Crystal; Symmetry; Functional; Result; experiment
orthorhombic barium orthosilicate; Pnma, No. 62; r²SCAN0, of the electrons alone, at long wavelengths; "birefringence Δn 0.027; RI 1.764"; refractive index = 1.83 (at 589 nm, greatest principal value)
ZrMoGe; Pnma; linear response in r²SCAN; electron-phonon coupling strength 0.33; -